Computed values

PBEsol ΔSCF on r2SCAN+rVV10 geometries run on hydroxyl-covered monoclinic ZrO2(-111) with a bridging OH density of 4.5 × 10¹⁴ cm⁻², C atom (bonded to 3 H and N; C-N 1.45 Å) of intact adsorbed Zr(NMe2)4, adsorbed at an areal density of 0.75/nm² (remark: its lab check passed, but had no case like this; a bond of the surface opens) finished: C 1s binding energy (referenced to the vacuum level of the adsorbate-free surface, calibrated to one measured line) = 290.54 eV
rev-vdW-DF2 run on adsorbate-free Si(001)-(2x1), band of the Ge-B stretch of BH2 bonded to two Ge (the higher in wavenumber of 2 such; one mode per cell) at the reacting site after the step BH3(g) → BH2* + H* (at the two atoms of one dimer (bare Ge and bare Ge)), simulation cell of 2.4 nm² (remark: the product may have lower forms) finished: harm. freq. = 573 cm-1
HSE run on polar orthorhombic HfO2 (Pca2_1), hydrogen–carbon defect pair (H_i–C_O), charge 0, spin 1/2, on the O site with 3 Hf at a mean 2.10 Å, about C1 symmetry, nucleus: Hf with 6 O at 2.07 to 2.22 Å, 1 C at 2.14 Å and 1 H at 2.55 Å, 2.14 Å from the atom with the most spin (remark: this charge is never the stable one; the electron may be partly the host's own; the isotropic part lacks core polarization) finished: Hf-177 isotropic HFCC = -26.2 MHz, axial part (A∥ − A_iso)/2 of the ¹⁷⁷Hf hyperfine tensor = 1.16 MHz
harmonic transition-state theory on r2SCAN+rVV10//rev-vdW-DF2 run on the reaction Hf(NH3)CpCl3* → Hf(HCl)(NH2)CpCl2* on Hf/N-terminated HfN(100) (remark: the same calculation in rev-vdW-DF2 missed its lab check on barriers; an adsorbate's ring lies on the surface, and has nearly left its metal; the barrier may be far too high, as the path may not begin at the reactant's lowest pose; a reactant or product has no intact minimum; further bonds break past the saddle) finished: log10(k1/s⁻¹), forward step, T = 200 °C = -12.4, log10(k1/s⁻¹), forward step, T = 300 °C = -8.2, log10(k1/s⁻¹), forward step, T = 400 °C = -5.3
ωB97M-V//r2SCAN+rVV10 run on CO on a fluorinated rutile GeO2(110) slab with 5.6 terminal and 5.6 bridging F per square nanometre, not dissociated, surface concentration 0.93E14 cm-2 (remark: not checked against measurements; depends on the slab's thickness) finished: Ead (negative values indicate attraction to the surface) = -0.17 eV
transition-state theory on HSE06-D3(BJ)//r2SCAN+rVV10 run on α-cristobalite SiO2(101) terminated by 4.9 non-geminal single silanol groups per nm², reaction O-Hf(NEt2)3* + H → O-Hf(NEt2)2* + HNEt2 (ligand's removal by a hydrogen atom; following O-H* + Hf(NEt2)4 → O-Hf(NEt2)3* + HNEt2; the grafted Hf is bonded to one O and one OH of the surface), surface supercell of 1.63 nm² (remark: not checked against measurements; a lower path may exist) finished: common logarithm of the barrier-crossing frequency per free site, in s⁻¹, from the gas at 1 Torr and 100 °C = -0.8, common logarithm of the barrier-crossing frequency per free site, in s⁻¹, from the gas at 1 Torr and 200 °C = 0.5, common logarithm of the barrier-crossing frequency per free site, in s⁻¹, from the gas at 1 Torr and 300 °C = 1.3, common logarithm of the barrier-crossing frequency per free site, in s⁻¹, from the gas at 1 Torr and 400 °C = 1.9
harmonic transition-state theory on RPBE//rev-vdW-DF2 run on loss of one H atom from adsorbed CH3OH to the Rh(211) surface, leaving CH3O* and H*, at a CH2CHCH2 precoverage of 2.8 per nm², A = 1.07 nm² (remark: any barrier to entering the layer is left out) finished: log10 of the reactive uptake coefficient at 300 °C, excluding site blocking by the layer = -12.3
rev-vdW-DF2 run on CH2CN surface species on a NiAl(100) slab with aluminum termination (remark: this method missed its lab check) finished: formation energy E_f with respect to gaseous CH4, NH3 and H2 = 1.19 eV
HSE06 on r2SCAN geometries run on amorphous 1:1:4 indium-gallium-zinc oxide, O atom (bonded to 2 In and 2 Zn; 3.97 Å from the defect) at interstitial H (charge -1; as a hydroxyl; nearest metals Zn at 2.5 Å, Zn at 2.7 Å, Zn at 2.8 Å, Zn at 2.8 Å and Ga at 3.0 Å) (remark: such values missed their lab check; a learned potential made the glass; metals trap two of the electrons, and in HSE06 such forms are almost never as stable as charge +1; the sign means little, as η is near 1) finished: oxygen-17 quadrupolar coupling C_Q = 3.64 MHz
HISS run on Sn on Ga's site with added H near the interface of amorphous SiO2 on β-Ga2O3(-201), site 2.6 Å deep in the β-Ga2O3 layer from interface 1 (remark: one site in one model; a metastable level in HSE06; includes a wider rearrangement of the stack; its depth differs with its charge; the same calculation in HSE06 missed its lab check) finished: Fermi-level position of the +1/0 charge-state crossover above the β-Ga2O3 VBM = 4.35 eV
LAK on r2SCAN geometries run on amorphous InGaO_x (In/Ga = 1/2), O atom (bonded to 1 In and 2 Ga; 2.58 Å from the defect) at an O vacancy with one H 2.3 Å away (charge -1; as H on metal; the missing O was bonded to 1 In and 3 Ga; the metals nearest to the vacant site are Ga at 1.6 Å, Ga at 1.7 Å, Ga at 2.3 Å, In at 2.7 Å and Ga at 3.3 Å) (remark: such values missed their lab check; a learned potential made the glass; metals trap two of the electrons, and in HSE06 such forms are almost never as stable as charge +1) finished: oxygen-17 quadrupolar coupling C_Q = 4.46 MHz
r2SCAN+rVV10 run on hydroxylated (111) surface of bixbyite In2O3 with a bridging OH density of 3.4 nm⁻², band of the O-H stretch of weakly hydrogen-bonded OH bonded to three In (one mode per cell) at the reacting site after the step O-H* + HfCl4 → O-HfCl3* + HCl, simulation cell of 1.8 nm² (remark: not checked against measurements; the product may have lower forms) finished: surface-normal component of the infrared intensity per cell = 87 km/mol